First-principles data

ZrNiAuAl(10-10) surface (P-3m1), d_slab = 7.4 Å by N12 (remark: doubtful: it includes the strain energy of another functional's geometry) → surface energy 2.13 J/m²
La3S4 (I-43d), Br substituting for S, 1 in 16 by HISS (remark: doubtful: the average over energy may be far from the value at the Fermi level itself, and can even change the other way) → density of states within about 0.4 eV of the Fermi level 0.500 states/eV per atom
Al4As3Sb (I-42m) by hybrid DFT (HSE06) → computed widest gap near the Fermi level 1.781 eV, computed gap between filled and empty levels 1.781 eV
CdHgSTe (P3m1), neutral mercury monovacancy (site 1 of 3), supercell size: 36 atoms, reference: pure elements by PBEsol+D3(BJ) (remark: doubtful: it includes the strain energy of another functional's geometry) → defect formation energy 1.83 eV
Ta2TiSi2C5 (P3m1), germanium atom occupying a carbon lattice site (next to 4 Si), 1 out of 15 by DFT (r2SCAN) → lattice constant a 3.315 Å, lattice constant c 13.58 Å, mean distance from the doped site to its 4 nearest neighbours 2.310 Å, change in volume per atom 4.454 %
Ti3WCu2 (P4/mmm), Pd substituting for Cu, 25% Pd by DFT (r2SCAN) → lattice constant a 3.149 Å, lattice constant c 9.160 Å, mean distance from the doped site to its 14 nearest neighbours 2.893 Å, change in volume per atom 1.621 %
TaV8Mo (C2/m) by DFT (PBEsol) → volume 13.7 Å³ per atom
Sc2Pb3Ge (Pm) by optPBE-vdW → volume 24.8 Å³ per atom
KSbP2O8 (R-3), As substituting for O (4-fold site), 1 in 32 by DFT (r2SCAN) → substitution energy 6.05 eV
In3SeF7, two-dimensional (2D) nanosheet by hybrid DFT (HSE06) → computed widest gap near the Fermi level 4.284 eV, computed gap between filled and empty levels 4.284 eV
CoSe2 (cobalt diselenide) (Fd-3m), (001) surface plane, d_slab = 9.6 Å by v2-sregTM → density of states within about 0.2 eV of the Fermi level 0.760 states/eV per atom
BaRhIrSn2 (I-4m2), cesium atom occupying a barium lattice site, 1 out of 5 by N12 (remark: doubtful: it includes the strain energy of another functional's geometry) → substitution energy 2.19 eV
NbWIrO9 (P3), neutral interstitial hydrogen, supercell size: 36 atoms, reference: pure elements by DFT (r2SCAN) → defect formation energy -1.86 eV
Cs2KI3 (P-3m1) by PET-OMat-S (machine-learned potential) → lowest optical phonon at the zone centre (negative if imaginary) 30.48 cm⁻¹
Pb4SeTe3 (P-1) by DFT (PBEsol) → volume 31.9 Å³ per atom
HfTi3Ga2 (Pmc21) by MS-B86bl → density of states within about 0.4 eV of the Fermi level 1.095 states/eV per atom
Si7GeSn6 (Imm2), neutral tin monovacancy (site 5 of 6), supercell of 28 atoms by DFT (r2SCAN) → mean outward shift of the defect site's first shell of neighbours -0.799 Å, largest shift of a host atom 2.589 Å
stannite Cu2ZnSiTe4, sodium atom occupying a copper lattice site, 1 out of 10 by MACE-MPA-0 (machine-learned potential) → substitution energy -0.66 eV
ZrIrAs(10-10) surface (P-62m), d_slab = 17.0 Å by DFT (r2SCAN) → density of states within about 0.2 eV of the Fermi level 0.430 states/eV per atom
Cs2TlAs(010) surface (Amm2), d_slab = 11.2 Å by hybrid DFT (HSE06) → computed smallest direct gap 0.564 eV
GaN (P42/mnm), neutral N vacancy, 32-atom cell, Ga-rich by SOGGA11 (remark: doubtful: it includes the strain energy of another functional's geometry) → defect formation energy 2.55 eV
SrCa3Pd4P4 (Pmm2) by DFT (r2SCAN) → volume 20.4 Å³ per atom
Ag8Cu (P-3m1) by hybrid DFT (HSE06) → density of states within about 0.4 eV of the Fermi level 0.222 states/eV per atom
TaPt2 (Pnma) by DFT (PBEsol) (remark: without LO-TO splitting) → top optical phonon 188 cm⁻¹